Simulation summary

ordered PdGe0.5Si0.5 [Pmc2_1, no. 26], (010) face, 12.6 Å film; LDA (remark: doubtful: it includes the strain energy of another functional's geometry); surface energy per unit area: 1.93 J m-2
B2 CoAl [Pm-3m], (110) surface, 6.0 Å film; LDA (remark: doubtful: it includes the strain energy of another functional's geometry); surface energy per unit area: 2.57 J m-2